First-principles data

compound	space group	case	functional	result
AgZn	Fd-3m	in the AgCd lattice	GGA-PBEsol	average nearest-neighbor distance 2.870 angstrom; average Zn-site bond length (8 nearest neighbors) 2.870 angstrom
Ni6GeSi	P4/mmm	+2% biaxial strain in the (001) plane, other dimensions held	GGA-PBEsol	average nearest-neighbor distance 2.477 angstrom; distance from silicon to the closest atom in its first coordination shell 2.462 angstrom; d_max from Si to its first coordination shell 2.520 angstrom
mawbyite (H2PbFe2As2O10)	-	(100) biaxial strain, ε_∥ = -3%, ε_⊥ = 0	GGA-PBE	average nearest-neighbor distance 1.606 angstrom; distance from arsenic to the closest atom in its first coordination shell 1.685 angstrom; d_max from As to its first coordination shell 1.756 angstrom
Fe3NiB4	Pm	(010) biaxial strain, ε_∥ = +2.4%, ε_⊥ = 0	GGA-PBE	average nearest-neighbor distance 1.979 angstrom; distance from iron to the closest atom in its first coordination shell 2.141 angstrom; d_max from Fe to its first coordination shell 2.234 angstrom
PtIrSi	F-43m	in the PtNiSi lattice	GGA-PBE	average nearest-neighbor distance 2.404 angstrom; average Ir-site bond length (4 nearest neighbors) 2.404 angstrom
Li4SrSe2I2	P4/mmm	sheared by +1.5% between the [001] and [100] axes	GGA-PBEsol	average nearest-neighbor distance 2.678 angstrom; distance from selenium to the closest atom in its first coordination shell 2.472 angstrom; d_max from Se to its first coordination shell 2.473 angstrom
alpha-trisilicon tetranitride	-	(0001) biaxial strain, ε_∥ = -2.4%, ε_⊥ = 0	GGA-PBEsol	average nearest-neighbor distance 1.708 angstrom; distance from silicon to the closest atom in its first coordination shell 1.702 angstrom; d_max from Si to its first coordination shell 1.730 angstrom
LiAgTa2O6	R3	(0001) biaxial strain, ε_∥ = -1.5%, ε_⊥ = 0	GGA-PBEsol	average nearest-neighbor distance 1.982 angstrom; distance from tantalum to the closest atom in its first coordination shell 1.935 angstrom; d_max from Ta to its first coordination shell 2.032 angstrom
cobalt metal	Fd-3m	-	DFT-LDA	average nearest-neighbor distance 2.361 angstrom; unit-cell parameter a 6.313 angstrom; min. NN distance for Co 2.232 angstrom
ThZn2	P6/mmm	on the lattice of ThNi2	r²SCAN	average nearest-neighbor distance 2.574 angstrom; average Zn-site bond length (3 nearest neighbors) 2.353 angstrom
Pb2ZnS2Se	Cm	on the lattice of Pb2SnS2Se	GGA-PBE	average nearest-neighbor distance 2.617 angstrom; average Zn-site bond length (6 nearest neighbors) 2.943 angstrom
MoTaS4	P-6m2	on the lattice of MoReS4	rev-vdW-DF2	average nearest-neighbor distance 2.426 angstrom; average Ta-site bond length (6 nearest neighbors) 2.444 angstrom
ordered W0.5Mo0.5S2	-	2D form, ΔL/L_0 = +2% along the in-plane direction orthogonal to a shortest lattice vector, other dimensions clamped	r²SCAN	average nearest-neighbor distance 2.411 angstrom; distance between the outermost atomic planes 3.093 angstrom; distance from sulfur to the closest atom in its first coordination shell 2.410 angstrom; d_max from S to its first coordination shell 2.434 angstrom
Ag5CuSn2	Immm	(010) biaxial strain, ε_∥ = +2.4%, ε_⊥ = 0	GGA-PBE	average nearest-neighbor distance 2.861 angstrom; distance from tin to the closest atom in its first coordination shell 3.066 angstrom; d_max from Sn to its first coordination shell 3.699 angstrom
Sc5AlN6	P31m	in the AlGa5N6 lattice	GGA-PBE	average nearest-neighbor distance 1.911 angstrom; average Sc-site bond length (4 nearest neighbors) 1.990 angstrom
Cu2NiSn	Cmcm	(001) biaxial strain, ε_∥ = +1%, ε_⊥ = 0	GGA-PBE	average nearest-neighbor distance 2.604 angstrom; distance from nickel to the closest atom in its first coordination shell 2.652 angstrom; d_max from Ni to its first coordination shell 2.912 angstrom
ordered In0.5Ga0.5N	Cm	uniaxially strained by +1.6% along [100], zero transverse strain	GGA-PBE	average nearest-neighbor distance 2.034 angstrom; distance from indium to the closest atom in its first coordination shell 2.142 angstrom; d_max from In to its first coordination shell 2.210 angstrom
In2GaAlP4	R3m	in the In2GaAlAs4 lattice	r²SCAN	average nearest-neighbor distance 2.494 angstrom; average P-site bond length (4 nearest neighbors) 2.553 angstrom
ordered Ge0.2Si0.8	R3m	(0001) biaxial strain, ε_∥ = +1.5%, ε_⊥ = 0	GGA-PBEsol	average nearest-neighbor distance 2.377 angstrom; distance from silicon to the closest atom in its first coordination shell 2.359 angstrom; d_max from Si to its first coordination shell 2.414 angstrom
BiSbS3	R3m	uniaxially strained by +3% along [1-100], zero transverse strain	PBE+D3(BJ)	average nearest-neighbor distance 2.738 angstrom; distance from sulfur to the closest atom in its first coordination shell 2.667 angstrom; d_max from S to its first coordination shell 2.986 angstrom
Sn2Mo2S7Se	P3m1	+1.5% uniaxial strain along [11-20], other dimensions held	PBE+D3(BJ)	average nearest-neighbor distance 2.513 angstrom; distance from molybdenum to the closest atom in its first coordination shell 2.453 angstrom; d_max from Mo to its first coordination shell 2.468 angstrom
ordered SnS1.25Se0.75	Cm	uniaxially strained by +3% along [010], zero transverse strain	PBE+D3(BJ)	average nearest-neighbor distance 2.615 angstrom; distance from tin to the closest atom in its first coordination shell 2.579 angstrom; d_max from Sn to its first coordination shell 2.732 angstrom
ordered MnS0.5Te0.5	R-3m	in the Cd2STe lattice	GGA-PBE	average nearest-neighbor distance 2.859 angstrom; average Mn-site bond length (6 nearest neighbors) 2.918 angstrom
PbSnF2I2	P4mm	-	r²SCAN	average nearest-neighbor distance 2.798 angstrom; unit-cell parameter a 4.174 angstrom; average I-site bond length (13 nearest neighbors) 3.782 angstrom
HfZr5N6	Cm	(001) biaxial strain, ε_∥ = -2.4%, ε_⊥ = 0	GGA-PBEsol	average nearest-neighbor distance 2.217 angstrom; distance from zirconium to the closest atom in its first coordination shell 2.218 angstrom; d_max from Zr to its first coordination shell 2.293 angstrom
Mg3Zn4O7	Imm2	sheared by +0.75% between the [010] and [100] axes	GGA-PBEsol	average nearest-neighbor distance 1.968 angstrom; distance from magnesium to the closest atom in its first coordination shell 1.962 angstrom; d_max from Mg to its first coordination shell 1.975 angstrom
Zr2TeS2Se	-	2D form, in the Sn2TeS2Se lattice	GGA-PBEsol	average nearest-neighbor distance 2.622 angstrom; distance between the outermost atomic planes 3.411 angstrom; average Zr-site bond length (6 nearest neighbors) 2.676 angstrom
ordered AlP0.5As0.5	F-43m	in the Ga2PAs lattice	GGA-PBEsol	average nearest-neighbor distance 2.386 angstrom; average Al-site bond length (4 nearest neighbors) 2.402 angstrom
ordered Ge0.25Si0.75O2	C2/m	(010) biaxial strain, ε_∥ = +2%, ε_⊥ = 0	r²SCAN	average nearest-neighbor distance 1.781 angstrom; distance from germanium to the closest atom in its first coordination shell 1.862 angstrom; d_max from Ge to its first coordination shell 1.942 angstrom
K3P	P63/mmc	on the lattice of K3As	GGA-PBE	average nearest-neighbor distance 3.390 angstrom; average P-site bond length (11 nearest neighbors) 3.632 angstrom
silver indium ditelluride	P-4m2	sheared by +3.6% between the [001] and [110] axes	GGA-PBE	average nearest-neighbor distance 2.805 angstrom; distance from indium to the closest atom in its first coordination shell 2.851 angstrom; d_max from In to its first coordination shell 2.868 angstrom
SnSb2Te4	-	2D form, biaxially strained in plane by +1.5%	GGA-PBEsol	average nearest-neighbor distance 3.051 angstrom; distance between the outermost atomic planes 10.84 angstrom; distance from tin to the closest atom in its first coordination shell 3.125 angstrom; d_max from Sn to its first coordination shell 3.125 angstrom